DFT results

With PBE+D3, we obtain for Al₃P₂Sb (space group P3m1, no. 156) (lattice fixed to that of Ga₃P₂Sb) a theoretical bandgap of 0.38 eV.
With PBE, we obtain for wurtzite GaP (space group P63mc) (+3.6% shear strain between [11-20] and [0001]) an average nearest-neighbor distance ⟨dNN⟩ of 2.372 Å, a shortest bond length from P to its first coordination sphere of 2.372 Å and a first-shell P bond distance (max.) of 2.392 Å.
With revPBE+D3(BJ), we obtain for GaPSe₄ (space group I4̄, no. 82) (remark: doubtful: it relaxed to a cell whose proportions differ from the given one's by over 8%) an average volume per atom of 24.3 Å^3/atom.
Calculations on NbFe₆Ge₆ (space group P6/mmm, no. 191) (FM state) with PBE yield a magnetic moment per atom of 0.92 μ_B/atom.
Calculations on MnFe₂Ni₃ (space group Pmma, no. 51) with PBE yield a first-shell Mn bond distance (max.) of 2.533 Å.
With PET-OMAD-S (machine-learned potential), we obtain for Sn₃STe₂ (space group P3̄m1, no. 164) a formation enthalpy of -0.34 eV atom⁻¹.
Calculations on ordered Hg₀.₅Zn₀.₅Te (space group R3m, no. 160) (+1.2% biaxial strain parallel to (112̄0)) with PBE yield an average volume per atom of 33.6 Å^3/atom.
Calculations on CaPbSn₂O₆ (space group P4/mmm, no. 123) with LDA (remark: doubtful: it includes the strain energy of another functional's geometry) yield a formation enthalpy of -2.04 eV atom⁻¹.
With Stillinger-Weber (force field), we obtain for ordered Cd₀.₂Hg₀.₈S (space group R3m, no. 160) (-1.6% biaxial strain parallel to (0001)) an average volume per atom of 24.6 Å^3/atom.
With PBEsol, we obtain for TiNiSi (space group P6̄2m, no. 189) a formation enthalpy of -0.76 eV atom⁻¹.
With PBE, we obtain for Al₃AsSb₂ (space group P3m1, no. 156) (+3% biaxial strain parallel to (112̄0)) an average volume per atom of 29.2 Å^3/atom.
With PBE, we obtain for a 2D slab of MoVS₄ an average nearest-neighbor distance ⟨dNN⟩ of 2.369 Å, a vertical distance between the top and bottom atoms of 3.054 Å, a cell parameter a of 3.184 Å, a lattice constant b of 5.529 Å and a mean distance between the sulfur site and the 3 closest atoms of 2.382 Å.
Calculations on Pb₂CGe (space group P6₃mc, no. 186) with PET-OMat-S (machine-learned potential) (remark: without LO-TO splitting) yield an ω_max(Γ) of 404 cm^-1.
With r2SCAN, we obtain for Fe₃CoB₄ (space group Pm, no. 6) a DOS within ~0.2 eV of EF of 0.591 states/eV per atom, a degree of spin polarisation around EF of -38.50 % and a maximum atom-resolved spin moment of 1.720 Bohr magnetons.
With SevenNet-l3i5 (machine-learned potential), we obtain for PtNi₃Ge₂Si₂ (space group P4mm, no. 99) (-2% biaxial strain parallel to (001)) a strain energy per atom of 5.252 meV per atom and a mean in-plane stress σ∥ (positive = tensile) of -3.202 GPa.
With PBEsol, we obtain for a 2D slab of TiSSe (remark: doubtful) a DOS within ~0.2 eV of EF of 0.238 states/eV per atom.